Calculated properties

Crystal; Symmetry; System; Method; Result
Pb₂CdSnSe₄; R3m, rhombohedral; +1.6% uniaxial strain along [0001]; DFT-r2SCAN; mean atomic volume 27 Å^3/atom
AlNiP; P6₃/mmc, hexagonal; on the lattice of MgNiP; MS-B86bl; net magnetization 0.0 μ_B/atom